According to DFT-r2SCAN, ZrVSb (space group #139) has a bulk modulus of 133 GPa. At the Stillinger-Weber (force field) level, HgCd2S2Se (space group R3m) shows a bulk modulus of 59 GPa. According to DFT-PBEsol, ordered ZnS<sub>0.25</sub>Se<sub>0.5</sub>Te<sub>0.25</sub> (space group #121) has a bulk modulus of 64 GPa. At the DFT-HSE06 level, B<sub>2</sub>AsN (space group #115) shows a bulk modulus of 225 GPa. At the DFT-r2SCAN level, NbFe2Ni5 (space group I4/mmm) (on the lattice of CrFe2Ni5) (remark: doubtful: it relaxed to a cell whose proportions differ from the given one's by over 8%) shows a bulk modulus of 224 GPa. At the DFT-PBEsol level, K2RuF6 (space group P-3m1, trigonal) shows a bulk modulus of 28 GPa. According to DFT-PBEsol, ordered LaCd<sub>0.5</sub>Zn<sub>0.5</sub>SbO (space group #115) has a bulk modulus of 65 GPa. At the PET-OMat-S (machine-learned potential) level, PtVGeSi (space group #99) shows a bulk modulus of 153 GPa. At the DFT-PBEsol level, Ru<sub>3</sub>PtNiAl<sub>5</sub> (space group #99) shows a bulk modulus of 205 GPa. According to DFT-PBEsol, Rb<sub>2</sub>FeSe<sub>2</sub>O<sub>6</sub> (space group #166) (lattice parameters set to K<sub>2</sub>FeSe<sub>2</sub>O<sub>6</sub> values) has a bulk modulus of 76 GPa. At the PET-MAD-S 1.6 (machine-learned potential) level, Ru<sub>4</sub>PtGa<sub>5</sub> (space group #123) shows a bulk modulus of 187 GPa. According to MACE-MPA-0 (machine-learned potential), Mg3NbAu4 (space group P4/mmm) has a bulk modulus of 92 GPa.